Calculated properties

We ran r²SCAN+rVV10 on trigonal PtBa2I2 (P-3m1) (spin-paired calculation) and found that its volume is 42.1 Å³/atom.
We ran r2SCAN on orthorhombic MgAsN (Pnma) and found that its volume is 16.2 Å³/atom.
When tetragonal Cu2MoTi5 (I4/mmm) is calculated with PBE, the volume is 15.5 Å³/atom.
When tetragonal CrCs4P2Cl (I4/m) is calculated with r²SCAN+rVV10, the volume is 33.5 Å³/atom.